Calculated properties

* clean TiN(100) surface, intact adsorbed MeCHO, surface concentration Γ = 0.86 nm⁻²: r²SCAN on r²SCAN+rVV10 geometries surface work function in the presence of the adsorbate 3.26 eV
* one Ni adatom on Cl/Si(100)-(2×1) with Cl–Si–Si–Cl dimers: PBEsol (remark: the same calculation in r2SCAN+rVV10 missed its lab check on metal adatoms; it lies within the top layers, so is no ordinary adatom) energy of adsorption from the free atom (negative for stable adsorption) -5.070 eV
* amorphous phase of In-Ga-Zn-O with 2:1:1 cation stoichiometry, O atom (bonded to 2 Ga and 1 Zn; to 1 In, 1 Ga and 1 Zn without the defect; 1.57 Å from the defect) at an O vacancy (charge +2; the missing O was bonded to 1 In, 2 Ga and 1 Zn; nearest metals Ga at 2.1 Å, Ga at 2.2 Å, In at 2.7 Å, Ga at 3.0 Å and Zn at 3.1 Å): r2SCAN (remark: such values missed their lab check; a learned potential made the glass; includes a lasting rearrangement of the glass) nuclear quadrupole coupling constant C_Q of ¹⁷O -5.59 MHz, asymmetry ηQ of the quadrupole coupling tensor 0.47
* bare monoclinic HfO2(-111), ordered monolayer of the thiol C10H5F17S (R-SH → RS* + H*, R = 1H,1H,2H,2H-perfluorodecyl, H* on a surface anion), 2.29 molecules per nm², 1 per cell: rev-vdW-DF2 (remark: this kind of calculation missed its lab check) ML thickness (top atom of uncoated substrate to top atom of film, leaving out H) 9.9 angstrom
* sinoite (Si2N2O), V_O, overall spin moment 0 μB when the defect charge is 0, 1 μB when it is -1: HISS (remark: such barriers missed their lab check, and real ones can be far lower) height of the crossing point above the initial-state minimum in the configuration coordinate diagram, electron capture at q = 0 0.00 eV, Marcus electron-capture barrier, q = 0 0.00 eV
* oxygen vacancy defect in a monoclinic-phase ZrO2(010) capacitor with top and bottom TiN(001) electrodes and 5.5 more oxygen atoms per nm², interface 1, 2.0 Å from the electrode's outermost plane, site bonded to 1 Ti and 2 Zr, 9.2×10¹³ /cm²: r2SCAN (remark: one site in one model; the defect moves or rebonds away from this site; includes another atom's leaving its site; not checked against measurements) formation energy at the Fermi energy of the electrode, using the O2 molecule as the chemical potential reference 1.66 eV, energy to scavenge this O into the electrode by exchange with an inner N, which moves towards or into the interface (ΔE < 0 favourable) 0.80 eV, ΔE(O at this site + existing V_N in electrode → O on the N site), negative if downhill -3.19 eV, reaction energy for moving this site's oxygen atom to the nearer interface (negative = exothermic) -0.27 eV
* amorphous In-Ga oxide (In:Ga = 1:5), Ga atom (neighbours O at 1.88, 1.93, 2.00 and 2.16 Å; H at 1.55 Å; nearest metal Ga at 2.83 Å; 1.55 Å from the defect) at an O vacancy holding two H (charge +2; as one H on metal and a hydroxyl; the missing O was bonded to 3 Ga; nearest metals Ga at 2.0 Å, Ga at 2.2 Å, Ga at 2.6 Å, Ga at 3.2 Å and Ga at 3.4 Å): r2SCAN (remark: not checked against measurements; a learned potential made the glass; without the cell's charged background, about 0.2 eV higher per unit of positive charge; with the core hole its sign may differ) Ga 1s binding energy shift without final-state effects, relative to the Ga average in the defect-free film 0.02 eV, Ga 1s BE shift (initial state only, same atom, defective minus pristine) 0.09 eV
* amorphous In-Ga mixed oxide with a molar In-to-Ga ratio of 1:2, O atom (bonded to 2 In and 1 Ga at 1.80 to 2.09 Å), pristine, quenched model 2: LAK on r²SCAN geometries (remark: such values missed their lab check; a learned potential made the glass; the sign means little, as η is near 1) nuclear quadrupole coupling constant C_Q of ¹⁷O -4.24 MHz